Simulation summary

* InAuSb2 (P-4m2), on the lattice of InGaSb2: HSE03 theoretical band gap 0.00 eV